When Ga8 Pt1 Y2 (P4/mmm) is calculated with r2SCAN, the λ at the reflectance dip is 610 nm and the reflectance R(λ_dip) is 61 %.